Simulation summary

HISS gives LaPd$_{4}$Al$_{3}$ (R-3m, No. 166) a volume of 17.7 Å³ per atom.
HSE06 gives La$_{4}$Ga$_{2}$Si$_{3}$Ge$_{3}$ (C2, No. 5) a formation energy of -0.78 eV per atom.